With PBEsol, we obtain for LiSnBr₃ in #161 a ΔE_f of -1.06 eV/atom.
With r2SCAN, we obtain for ZrSiO in #129 an average volume per atom of 13.2 Å³/atom.
With r2SCAN, we obtain for SrBi₃Te₄ in #221 a hyperbolic bandwidth of 0.00 eV and a minimum ħω_p over polarizations of 7.84 eV.
As measured, RuAs2 (Pnnm) has a density of 8.25 g/cm³ (anduoite (marcasite type)). With r2SCAN, we obtain for anduoite (RuAs₂) a theoretical density of 8.24 g/cm³, a signed distance to the hull of all other phases (positive above) of -139 meV atom⁻¹ and an E_coh per atom of 4.46 eV/atom.
Calculations on PbCl2-type ThS₂ in #62 with LDA yield an absorption length at 30.4 nm (TDDFT) of 37.8 nm, an absorption length at 58.4 nm (TDDFT) of 10.6 nm, a 30.4 nm reflectivity calculated with time-dependent DFT of 1.06 %, a 58.4 nm reflectivity calculated with time-dependent DFT of 9.1 % and an absorption length ratio L_abs(30.4 nm)/L_abs(58.4 nm) of 3.5.
With r2SCAN, we obtain for LiMoBeB₃ in #156 a theoretical density of 4.15 g/cm³ and an E_coh per atom of 5.08 eV/atom.
Calculations on Heusler Ru₂MnGa with r2SCAN yield a theoretical density of 10.25 g/cm³, a signed distance to the hull of all other phases (positive above) of -73 meV atom⁻¹, an E_coh per atom of 5.00 eV/atom and a Fermi-level density of states of 0.43 per eV per atom.
Calculations on Nb3Ru in Fm-3m with phonons alone in r2SCAN, at 300 K yield an electron MFP at 300 K from r²SCAN of 11.3 nm.